{"formula": "Fm-3m SrO(100) on F-43m AlSb(110)", "xc": "r2SCAN+rVV10 with HSE06 band edges", "valence band offset ΔEv (positive if lower in AlSb) [eV]": -2.94, "conduction band offset ΔEc (positive if lower in AlSb) [eV]": 0.28}
{"formula": "Cmcm SnSe(111) on Ama2 Sr2SnS4(010)", "xc": "r2SCAN+rVV10 with HSE06 band edges", "valence band offset ΔEv (positive if lower in Sr2SnS4) [eV]": 1.56, "conduction band offset ΔEc (positive if lower in Sr2SnS4) [eV]": -1.54}
{"formula": "BaAgP(10-10) [P63/mmc] on Cu2CdSnTe4(001) [I-42m]", "xc": "r2SCAN+rVV10 with HSE06 band edges", "valence band offset ΔEv (positive if lower in Cu2CdSnTe4) [eV]": 0.35, "conduction band offset ΔEc (positive if lower in Cu2CdSnTe4) [eV]": 0.57}
{"formula": "beryllium oxide (10-10) [P63mc] on lanthanum nitride (100) [Fm-3m]", "xc": "r2SCAN+rVV10 with HSE06 band edges", "valence band offset ΔEv (positive if lower in LaN) [eV]": -3.78, "conduction band offset ΔEc (positive if lower in LaN) [eV]": 5.18}